Calculated properties

With PBEsol ΔSCF on r2SCAN+rVV10 geometries, we obtain for a Si atom (bonded to N and 3 C; one of 2 alike) of intact adsorbed SiMe3(NHSiMe3) on clean InP(110) (adsorbed at a surface density of 0.68 × 10¹⁴ per cm²) (remark: not checked against measurements) a shift in Si 2p3/2 binding energy relative to Si bonded to N and 3 C in SiMe3(NHSiMe3) gas of 0.13 eV.
Calculations on the transition state of the gas-phase ligand exchange Nb(N(CH3)2)5 + SiH2Cl2 → Nb(N(CH3)2)4Cl + SiH2ClN(CH3)2 (singlet-state reaction) with ωB97X-D3(BJ) yield a forming Si–N bond length of 1.90 Å and a MBO(Si···N) for the bond being formed of 0.69.
Calculations on the band of the O-H stretch of weakly hydrogen-bonded OH bonded to Si (the higher in wavenumber of 2 such; 3 modes per cell) at the reacting site before the step O-H* + MoCl5 → O-MoCl4* + HCl on α-cristobalite SiO2(101) surface with 4.9 single silanol groups per nm² (computational cell 1.6 nm² in area) with r2SCAN+rVV10 (remark: such values missed their lab check in r2SCAN+rVV10) yield an intensity-weighted harmonic frequency ΣI_iω_i/ΣI_i of 3772 1/cm and a harmonic frequency with H replaced by D of 2747 1/cm.
With r2SCAN ΔSCF on r2SCAN+rVV10 geometries, we obtain for an N atom (bonded to 2 C and Si, and to Ru of the surface) of intact adsorbed SiH2(NEt2)2 on Ru(0001), with a quarter layer of O in hcp hollows (2×2) (coverage 0.57 per nm²) (remark: not checked against measurements; partly dissociated, with a bond stretched by over 18%; at best metastable, as a reacted form is lower; a bond of the surface opens) a core-level N 1s binding-energy shift (relative to N bonded to 2 C and Si in gaseous SiH2(NEt2)2, after adding the adsorbate-free surface's work function) of 0.18 eV, an initial-state part of the N 1s shift (relative to N bonded to 2 C and Si in gaseous SiH2(NEt2)2, after adding the adsorbate-free surface's work function) of 2.84 eV and a final-state (screening) part of the N 1s shift (relative to N bonded to 2 C and Si in gaseous SiH2(NEt2)2, after adding the adsorbate-free surface's work function) of -2.66 eV.
Calculations on an O atom (bonded to 1 In and 2 Ga; 3.98 Å from the defect) at interstitial H (charge -1; as a hydroxyl; nearest metals Ga at 2.4 Å, In at 2.6 Å, Ga at 2.7 Å, Ga at 2.9 Å and Ga at 2.9 Å) in amorphous InGaO_x (In/Ga = 1/5) with LAK on r2SCAN geometries (remark: such values missed their lab check; a learned potential made the glass; metals trap two of the electrons, and in HSE06 such forms are almost never as stable as charge +1) yield a NQCC C_Q for ¹⁷O of 4.24 MHz.
Calculations on a Zn atom (bonded to 4 O; 3.78 Å from the defect) at an O vacancy holding two H (charge 0; as two H on metals; the missing O was bonded to 1 In, 1 Ga and 2 Zn; nearest metals Ga at 1.8 Å, Zn at 2.1 Å, In at 2.4 Å, Zn at 2.6 Å and Ga at 3.3 Å) in amorphous indium gallium zinc oxide with an atomic ratio of In:Ga:Zn = 1:1:4 with LAK on r2SCAN geometries (remark: such values missed their lab check; a learned potential made the glass) yield a ⁶⁷Zn NMR quadrupolar coupling parameter C_Q of 16.0 MHz.
Calculations on an O atom (bonded to 1 Ga and 3 Zn; 3.04 Å from the defect) at an O vacancy (charge 0; the missing O was bonded to 2 In, 1 Ga and 1 Zn; nearest metals In at 2.3 Å, In at 2.4 Å, Zn at 2.5 Å, Ga at 3.0 Å and Zn at 3.2 Å) in amorphous In-Ga-Zn oxide (In:Ga:Zn = 2:1:3) with r²SCAN (remark: such values missed their lab check; a learned potential made the glass) yield a NQCC C_Q for ¹⁷O of -3.38 MHz and a η (EFG) of 0.36.
With rev-vdW-DF2, we obtain for an ordered monolayer of the phosphonic acid C7H9O3P (R-PO(OH)2 → RPO3H* + H*, R = benzyl, H* on a surface anion) on bare rutile TiO2(110) (2.61 molecules per nm², 1 per cell) (remark: this kind of calculation missed its lab check; sensitive to the slab's thickness; such changes were mostly too negative) a work function change upon coating (vacuum level shift, no band bending) of -1.23 eV.
Calculations on the Langmuir–Hinshelwood step cyclo[CH(O)CH2CH2CHCHCH2CH2CH](a) + O(a) → cyclo[C(O)CH2CH2CHCHCH2CH2CH](a) + OH(a) over Pt(111) with harmonic transition-state theory on rev-vdW-DF2 (remark: this method missed its lab check on barriers) yield a log10 of the forward rate coefficient in s⁻¹ per surface site at 200 °C, for unit coverages of the reactants of -1.9, a log10 of the forward rate coefficient in s⁻¹ per surface site at 300 °C, for unit coverages of the reactants of 0.8, a log10 of the forward rate coefficient in s⁻¹ per surface site at 400 °C, for unit coverages of the reactants of 2.7 and a log10 of the reverse rate constant in s⁻¹ at 300 °C, per site at unit coverages of -7.0.
With HSE, we obtain for Al on Y's site next to F on O's site in cubic Y2O3 (Ia-3) (in its lowest form at each charge) (remark: the supercell may bias an open shell's anisotropy; a charge isn't stable at this strain; not checked against measurements) a Fermi level above E_V at which the stable charge state changes between +1 and 0, for a hydrostatic volume change of +1.5% of 4.970 eV and an E_v-referenced +1/0 charge-state transition energy at +2% biaxial strain in the (001) plane, most favourable orientation of 4.925 eV.
Calculations on the point defect Fe_{Hf} in ordered Hf0.5Zr0.5O2 (Pc) (polar orthorhombic phase, Hf and Zr in alternate (001) planes, charge +1, spin 5/2, about C1 symmetry, nucleus: O with 1 Fe at 1.86 Å and 2 Zr at 2.10 to 2.25 Å, 1.86 Å from the atom with the most spin) with DD-PBE0 on HSE06 geometries (remark: a lower, rearranged state exists) yield an isotropic ¹⁷O HFCC of -6.18 MHz, an anisotropic ¹⁷O hyperfine coupling constant b (A∥ = a + 2b) of 2.74 MHz, a nuclear quadrupole coupling constant of ¹⁷O of -5.48 MHz and a local spin population from Voronoi analysis of 0.059 electrons.
With PBEsol on HSE06 geometries, we obtain for Ti_{Si}-N_{i} in 4H-SiC (4H polytype, charge +2, spin 1/2, on the quasi-cubic site of Si, about Cs symmetry, nucleus: Si with 4 C at 1.84 to 1.90 Å, 2.69 Å from the atom with the most spin, mean of 2 alike) (remark: the isotropic part lacks core polarization) a ²⁹Si a_iso of -61.7 MHz and a silicon-29 dipolar hyperfine coupling constant (A∥ − A_iso)/2 of -13.1 MHz.